At the transition-state theory on RPBE//r²SCAN+rVV10 level, the reaction O-Mn(EtCp)* + NH3 → O-Mn(NH2)* + EtCpH (co-reactant's ligand exchange; following O-H* + Mn(EtCp)2 → O-Mn(EtCp)* + EtCpH; the grafted Mn is bonded to one O and one OH of the surface) on α-cristobalite SiO₂(101) terminated by 4.9 non-geminal single silanol groups per nm² (1.63 nm² surface cell) (remark: r2SCAN+rVV10 missed its lab check on barriers; a lower path may exist) shows a lg(r/s⁻¹) per free surface site, gas → TS, 1 Torr, 100 °C of -6.6, a lg(r/s⁻¹) per free surface site, gas → TS, 1 Torr, 200 °C of -4.8, a lg(r/s⁻¹) per free surface site, gas → TS, 1 Torr, 300 °C of -3.6, a lg(r/s⁻¹) per free surface site, gas → TS, 1 Torr, 400 °C of -2.8, a log10 of the rate constant in s⁻¹ from the adsorbed state at 100 °C of 0.0 and a log10 of the rate constant in s⁻¹ from the adsorbed state at 200 °C of 2.6. At the transition-state theory on r²SCAN+rVV10 level, the reaction B(CH3)3(g) → B(CH3)2* + CH3* (dissociative adsorption) at the two atoms of one dimer (bare C and bare C) on diamond(001)-2x1, H-covered except at the site (1.01 nm² surface cell) (remark: this method missed its lab check on barriers) shows a lg(r/s⁻¹) per free surface site, gas → TS, 1 Torr, 700 °C of -2.6, a lg(r/s⁻¹) per free surface site, gas → TS, 1 Torr, 900 °C of -2.3, a lg(r/s⁻¹) per free surface site, gas → TS, 1 Torr, 1100 °C of -2.0, a log10 of the rate constant in s⁻¹ from the adsorbed state at 700 °C of 6.8 and a log10 of the rate constant in s⁻¹ from the adsorbed state at 900 °C of 7.4. At the transition-state theory on RPBE//r²SCAN+rVV10 level, the etch step (*N)2SiF2 + CHF3(g) → (*N)SiF3 + *N(CHF2) (CHF3 breaking the Si-N back bond; once the site has reacted with 1 HF; the site also has a dative bond to *NH2) on β-Si₃N₄(0001) (NH₂: 6.0 nm⁻², NH: 6.0 nm⁻²) (1.50 nm² surface cell) (remark: r2SCAN+rVV10 missed its lab check on barriers) shows a common logarithm of the rate in s⁻¹ per empty site for crossing the barrier from the gas at 1 Torr and 25 °C of -59.2, a common logarithm of the rate in s⁻¹ per empty site for crossing the barrier from the gas at 1 Torr and 250 °C of -33.4 and a common logarithm of the rate in s⁻¹ per empty site for crossing the barrier from the gas at 1 Torr and 600 °C of -19.5. According to transition-state theory on HSE06-D3(BJ)//r²SCAN+rVV10, the reaction PH3(g) → PH2* + H* (dissociative adsorption; PH2 goes to the Ga atom and H to the N atom) at two bonded surface atoms (bare Ga and bare N) on clean (110)-oriented GaAs surface (1.35 nm² surface cell) (remark: r2SCAN+rVV10 missed its lab check on barriers) has a lg(r/s⁻¹) per free surface site, gas → TS, 1 Torr, 400 °C of 1.9, a lg(r/s⁻¹) per free surface site, gas → TS, 1 Torr, 550 °C of 2.1, a lg(r/s⁻¹) per free surface site, gas → TS, 1 Torr, 700 °C of 2.3, a log10 of the rate constant in s⁻¹ from the adsorbed state at 400 °C of 5.5, a log10 of the rate constant in s⁻¹ from the adsorbed state at 550 °C of 6.8 and a log10 of the rate constant in s⁻¹ from the adsorbed state at 700 °C of 7.7. According to transition-state theory on HSE06-D3(BJ)//r²SCAN+rVV10, the etch step (*Si)(*SiF)2SiF + H2O(g) → (*Si)(*SiF)2Si(OH) + HF(g) (H2O replacing F) on Si(110) with a monolayer of F (one on each outermost Si atom) (1.25 nm² surface cell) (remark: r2SCAN+rVV10 missed its lab check on barriers) has a common logarithm of the rate in s⁻¹ per empty site for crossing the barrier from the gas at 1 Torr and 25 °C of -13.3, a common logarithm of the rate in s⁻¹ per empty site for crossing the barrier from the gas at 1 Torr and 250 °C of -6.9, a common logarithm of the rate in s⁻¹ per empty site for crossing the barrier from the gas at 1 Torr and 600 °C of -3.4, a log10 of the rate constant in s⁻¹ for reaction from the adsorbed state at 25 °C of -8.0, a log10 of the rate constant in s⁻¹ for reaction from the adsorbed state at 250 °C of 0.2 and a log10 of the rate constant in s⁻¹ for reaction from the adsorbed state at 600 °C of 4.4. At the transition-state theory on r²SCAN+rVV10 level, the ligand transfer F* + SiBr4 → Br* + SiFBr3, which hands Br to a top In atom (originally bonded to 6 F) on InF₃ (011̄2) (1.17 nm² surface cell) (remark: this method missed its lab check on barriers) shows a log10 of the pseudo-first-order rate constant in s⁻¹ per free site, from the gas at 1 Torr and 150 °C of 2.5, a log10 of the pseudo-first-order rate constant in s⁻¹ per free site, from the gas at 1 Torr and 250 °C of 2.1, a log10 of the pseudo-first-order rate constant in s⁻¹ per free site, from the gas at 1 Torr and 350 °C of 1.9, a log10 of the rate constant (s⁻¹) from the adsorbed state at 150 °C of 9.1, a log10 of the rate constant (s⁻¹) from the adsorbed state at 250 °C of 9.7 and a log10 of the rate constant (s⁻¹) from the adsorbed state at 350 °C of 10.2. According to transition-state theory on rev-vdW-DF2//r²SCAN+rVV10, the reaction Ga(CH3)3(g) → Ga(CH3)2* + CH3* (dissociative adsorption; Ga(CH3)2 goes to the Sb atom and CH3 to the Ga atom) at two bonded surface atoms (bare Ga and bare Sb) on clean (110)-oriented GaSb surface (1.58 nm² surface cell) (remark: r2SCAN+rVV10 missed its lab check on barriers) has a lg(r/s⁻¹) per free surface site, gas → TS, 1 Torr, 400 °C of 1.6, a lg(r/s⁻¹) per free surface site, gas → TS, 1 Torr, 550 °C of 1.2, a lg(r/s⁻¹) per free surface site, gas → TS, 1 Torr, 700 °C of 1.0, a log10 of the rate constant in s⁻¹ from the adsorbed state at 400 °C of 9.7, a log10 of the rate constant in s⁻¹ from the adsorbed state at 550 °C of 10.1 and a log10 of the rate constant in s⁻¹ from the adsorbed state at 700 °C of 10.4. According to transition-state theory on RPBE//r²SCAN+rVV10, the etch step CF4(g) → CF3 (on 1 Au) + F (on 3 Au) (CF4 breaking its C-F bond) on pristine Au(111) surface (1.16 nm² surface cell) (remark: not checked against measurements) has a log10 of the pseudo-first-order rate constant in s⁻¹ per free site, from the gas at 1 Torr and 25 °C of -46.4, a log10 of the pseudo-first-order rate constant in s⁻¹ per free site, from the gas at 1 Torr and 250 °C of -24.4 and a log10 of the pseudo-first-order rate constant in s⁻¹ per free site, from the gas at 1 Torr and 600 °C of -12.4. According to transition-state theory on r²SCAN+rVV10, the reaction H(g) + SiH2Cl* → SiH2* + HCl(g) (abstraction by a radical) at a surface C atom at a step's edge on otherwise hydrogen-terminated 4H-SiC(0001) surface with steps one bilayer high (co-adsorbed H on an adjacent C, slab supercell with 2.62 nm² surface area per side) (remark: this method missed its lab check on barriers) has a lg(r/s⁻¹) per free surface site, gas → TS, 1 Torr, 1100 °C of 4.3, a lg(r/s⁻¹) per free surface site, gas → TS, 1 Torr, 1350 °C of 4.5 and a lg(r/s⁻¹) per free surface site, gas → TS, 1 Torr, 1600 °C of 4.7. According to transition-state theory on r²SCAN+rVV10, the reaction O-InMe2* + N2O → O-InMe(OMe)* + N2 (oxidant's insertion; following O-H* + InMe3 → O-InMe2* + CH4; the grafted In is bonded to one O and one OH of the surface) on hydroxylated In₂O₃(111) surface of the bixbyite phase, with 3.4 bridging OH per nm² (1.78 nm² supercell) (remark: not checked against measurements) has a log_10 r for barrier crossing from the gas phase (r in s⁻¹ per unoccupied site, p = 1 Torr, T = 100 °C) of -19.4, a log_10 r for barrier crossing from the gas phase (r in s⁻¹ per unoccupied site, p = 1 Torr, T = 200 °C) of -14.6, a log_10 r for barrier crossing from the gas phase (r in s⁻¹ per unoccupied site, p = 1 Torr, T = 300 °C) of -11.5, a log_10 r for barrier crossing from the gas phase (r in s⁻¹ per unoccupied site, p = 1 Torr, T = 400 °C) of -9.2, a log10 of the rate constant (s⁻¹) for reaction from the adsorbed state at 100 °C of -14.3 and a log10 of the rate constant (s⁻¹) for reaction from the adsorbed state at 200 °C of -8.5. At the transition-state theory on rev-vdW-DF2//r²SCAN+rVV10 level, the ligand transfer F* + SiHCl(CH3)2 → H* + SiFCl(CH3)2, which hands H to a top Hf atom (originally bonded to 6 F) on HfF₄ (amorphous) (1.39 nm² surface cell) (remark: r2SCAN+rVV10 missed its lab check on barriers; one site of one small amorphous model; the products lie above the transition state) shows a log10 of the pseudo-first-order rate constant in s⁻¹ per free site, from the gas at 1 Torr and 150 °C of -7.8, a log10 of the pseudo-first-order rate constant in s⁻¹ per free site, from the gas at 1 Torr and 250 °C of -6.5, a log10 of the pseudo-first-order rate constant in s⁻¹ per free site, from the gas at 1 Torr and 350 °C of -5.5, a log10 of the rate constant (s⁻¹) from the adsorbed state at 150 °C of -2.6, a log10 of the rate constant (s⁻¹) from the adsorbed state at 250 °C of 0.1 and a log10 of the rate constant (s⁻¹) from the adsorbed state at 350 °C of 2.0. According to transition-state theory on HSE06-D3(BJ)//r²SCAN+rVV10, the reaction H2(g) + CH3* → H* + CH4(g) (exchange with a surface group; the molecule's H atom bonds to the surface group's C atom, and the rest of the molecule stays on the surface) at a surface Ga atom at the trench's edge on otherwise pristine GaAs(001)-(2×4)β2 (co-adsorbed H on an adjacent As, slab supercell with 2.55 nm² surface area per side) (remark: not checked against measurements) has a lg(r/s⁻¹) per free surface site, gas → TS, 1 Torr, 400 °C of -7.1, a lg(r/s⁻¹) per free surface site, gas → TS, 1 Torr, 550 °C of -5.3 and a lg(r/s⁻¹) per free surface site, gas → TS, 1 Torr, 700 °C of -4.0. At the transition-state theory on r²SCAN+rVV10 level, the reaction O-H* + ZnMe2 → O-ZnMe* + CH4 (first ligand exchange) on hydroxylated monoclinic HfO2(-111), with 2.3 terminal OH and 2.3 bridging OH per nm² (1.31 nm² cell) (remark: this method missed its lab check on barriers; the reference surface relaxed to a lower form) shows a log_10 r for barrier crossing from the gas phase (r in s⁻¹ per unoccupied site, p = 1 Torr, T = 400 °C) of 4.6, a log10 of the rate constant (s⁻¹) for reaction from the adsorbed state at 100 °C of 2.4, a log10 of the rate constant (s⁻¹) for reaction from the adsorbed state at 200 °C of 4.8, a log10 of the rate constant (s⁻¹) for reaction from the adsorbed state at 300 °C of 6.3 and a log10 of the rate constant (s⁻¹) for reaction from the adsorbed state at 400 °C of 7.4. At the transition-state theory on rev-vdW-DF2//r²SCAN+rVV10 level, the etch step (*Ge)SiH(OH)2 + HF(g) → *GeH + SiHF(OH)2(g) (HF breaking the last Si-Ge back bond) on Ge(111) with a monolayer of H (one on each outermost Ge atom) (1.25 nm² surface cell) (remark: r2SCAN+rVV10 missed its lab check on barriers) shows a common logarithm of the rate in s⁻¹ per empty site for crossing the barrier from the gas at 1 Torr and 25 °C of -11.9, a common logarithm of the rate in s⁻¹ per empty site for crossing the barrier from the gas at 1 Torr and 250 °C of -5.7, a common logarithm of the rate in s⁻¹ per empty site for crossing the barrier from the gas at 1 Torr and 600 °C of -2.3, a log10 of the rate constant in s⁻¹ for reaction from the adsorbed state at 25 °C of -8.3, a log10 of the rate constant in s⁻¹ for reaction from the adsorbed state at 250 °C of 0.7 and a log10 of the rate constant in s⁻¹ for reaction from the adsorbed state at 600 °C of 5.5. At the transition-state theory on rev-vdW-DF2//r²SCAN+rVV10 level, the reaction H2O(g) + CH3* → OH* + CH4(g) (exchange with a surface group; the molecule's H atom bonds to the surface group's C atom, and the rest of the molecule stays on the surface) at a surface In atom on otherwise H-covered InN(0001) (H on three top atoms in four, a neighbouring In bears H, 1.30 nm² cell) (remark: not checked against measurements) shows a lg(r/s⁻¹) per free surface site, gas → TS, 1 Torr, 400 °C of 3.6, a lg(r/s⁻¹) per free surface site, gas → TS, 1 Torr, 550 °C of 3.3, a lg(r/s⁻¹) per free surface site, gas → TS, 1 Torr, 700 °C of 3.2, a log10 of the rate constant in s⁻¹ from the adsorbed state at 400 °C of 8.0, a log10 of the rate constant in s⁻¹ from the adsorbed state at 550 °C of 8.8 and a log10 of the rate constant in s⁻¹ from the adsorbed state at 700 °C of 9.3. At the transition-state theory on rev-vdW-DF2//r²SCAN+rVV10 level, the ligand transfer F* + HCl → Cl* + HF, which hands Cl to a top Y atom (originally bonded to 8 F) on YF₃ (010) (1.66 nm² surface cell) (remark: r2SCAN+rVV10 missed its lab check on barriers; a lower path may exist; the products lie above the transition state) shows a log10 of the pseudo-first-order rate constant in s⁻¹ per free site, from the gas at 1 Torr and 150 °C of 0.1, a log10 of the pseudo-first-order rate constant in s⁻¹ per free site, from the gas at 1 Torr and 250 °C of 0.5, a log10 of the pseudo-first-order rate constant in s⁻¹ per free site, from the gas at 1 Torr and 350 °C of 0.8, a log10 of the rate constant (s⁻¹) from the adsorbed state at 150 °C of 5.9, a log10 of the rate constant (s⁻¹) from the adsorbed state at 250 °C of 7.1 and a log10 of the rate constant (s⁻¹) from the adsorbed state at 350 °C of 7.9.